First-principles data

When aniline adsorbed on fluorinated bixbyite In2O3(111), with 10.1 F per nm² (intact molecule, surface coverage 0.56 nm^-2) is calculated with RPBE-D3//r2SCAN+rVV10 (remark: not checked against measurements; one of several forms of this termination; a bond of the surface opens), the E_ads (negative for stable adsorption) is -1.48 eV.
When CO-precovered Rh(111) (9.9 CO per nm²) with adsorbed HI (slab area 1.01 × 10⁻¹⁴ cm² per cell) is calculated with rev-vdW-DF2 (remark: this method missed its lab check on clean surfaces; the layer rearranges into a higher form than its reference, and a lower one may exist), the adsorption energy (negative values indicate binding) is -0.56 eV.
We ran RPBE//rev-vdW-DF2 on Cl adatom on Co/Si-terminated CoSi(100) with 3.4 N(CH3)2 per nm² preadsorbed (slab area 1.17 × 10⁻¹⁴ cm² per cell) (remark: the same calculation in rev-vdW-DF2 missed its lab check on clean surfaces) and found that its adsorption energy (negative values indicate binding) is -2.84 eV and its ΔΔE_ads vs. clean surface (positive = weaker binding) is 0.17 eV.
We ran r2SCAN+rVV10//rev-vdW-DF2 on IrF6 adsorbed on Ir(211) precovered with 7.3 NH per nm² (1.09 nm² cell) (remark: the same calculation in rev-vdW-DF2 missed its lab check on clean surfaces; includes a transfer of charge that depends on the cell, and is probably overstated) and found that its adsorption energy (negative values indicate binding) is -3.43 eV.
We ran rev-vdW-DF2//r2SCAN+rVV10 on W(CO)6 adsorbed on 4H-SiC(0001), with one H on each top Si atom (coverage 1.02 per nm², intact) (remark: not checked against measurements) and found that its E_ads (negative for stable adsorption) is -0.27 eV.
When MoOCl4/Si-terminated Mo3Si(110) with an Cl precoverage of 7.4 nm⁻² (slab area 1.35 × 10⁻¹⁴ cm² per cell) is calculated with r2SCAN+rVV10//rev-vdW-DF2 (remark: the same calculation in rev-vdW-DF2 missed its lab check on clean surfaces; the layer rearranges into a higher form than its reference, and a lower one may exist), the adsorption energy (negative values indicate binding) is -1.39 eV.
When InMe3 adsorbed on amorphous Si3N4 with 4.3 F and 4.3 NH per nm² (intact molecule, surface coverage 0.86 nm^-2) is calculated with rev-vdW-DF2//r2SCAN+rVV10 (remark: not checked against measurements; one small patch, and a learned potential made the glass; the surface is metastable, as it has a lower form), the E_ads (negative for stable adsorption) is -0.66 eV.
When Ru(CO)4/RuAl(100) (Al-terminated, Al precoverage 14.9 nm⁻²) (slab area 1.07 × 10⁻¹⁴ cm² per cell) is calculated with r2SCAN+rVV10//rev-vdW-DF2 (remark: the same calculation in rev-vdW-DF2 missed its lab check on clean surfaces; the layer is metastable), the adsorption energy (negative values indicate binding) is -3.83 eV.
We ran ωB97M-V//r2SCAN+rVV10 on PH3 on bare alpha-Al2O3(1-102) (intact molecule, surface coverage 0.82 nm^-2) (remark: not checked against measurements) and found that its E_ads (negative for stable adsorption) is -0.87 eV.
We ran rev-vdW-DF2 on adsorbed AlI3 on CoAl(110) (mixed Al/Co termination, I precoverage 3.3 nm⁻²) (slab area 0.91 × 10⁻¹⁴ cm² per cell) (remark: this method missed its lab check on clean surfaces) and found that its adsorption energy (negative values indicate binding) is -2.72 eV.
When AlMe2(OiPr) adsorbed on GaN(0001), with NH2 on three in four of the top Ga atoms and NH3 on the rest (intact molecule, surface coverage 0.95 nm^-2) is calculated with rev-vdW-DF2//r2SCAN+rVV10 (remark: not checked against measurements; the slab has an unscreened polarization field; counts from the monomer, though the vapour can be largely dimers), the E_ads (negative for stable adsorption) is -1.28 eV.
We ran rev-vdW-DF2 on CF2 on θ = 0.25 ML O (fcc hollows, 2×2) on Pt(111) (intact molecule, surface coverage 0.94 nm^-2) (remark: not checked against measurements; at best metastable, as a reacted form is lower in r2SCAN+rVV10; a bond of the surface opens) and found that its E_ads (negative for stable adsorption) is -3.10 eV.